{"formula": "RaZrO3", "sg": "Pm-3m", "xc": "DFT-r2SCAN", "conduction-band effective mass [m0]": 0.58}
{"formula": "La3ScO6", "sg": "Cmc21", "xc": "DFT-r2SCAN", "conduction-band effective mass [m0]": 1.40}
{"formula": "Mg2MnMoO6", "sg": "P1", "xc": "r2SCAN+U", "conduction-band effective mass [m0]": 1.70}
{"formula": "La2NiGeO6", "sg": "C2/m", "xc": "r2SCAN+U", "conduction-band effective mass [m0]": 2.40}
{"formula": "YAl3C3", "sg": "P63/mmc", "xc": "DFT-r2SCAN", "conduction-band effective mass [m0]": 0.33}
{"formula": "Ca3N2 (calcium nitride)", "sg": "P-3m1", "xc": "DFT-r2SCAN", "conduction-band effective mass [m0]": 1.10}
{"formula": "Pb4SeS3", "sg": "Cmmm", "xc": "r2SCAN+rVV10", "conduction-band effective mass [m0]": 0.19}
{"formula": "Cu3Ni(OH)6Br2", "sg": "R-3m", "xc": "r2SCAN+U", "conduction-band effective mass [m0]": 15.00}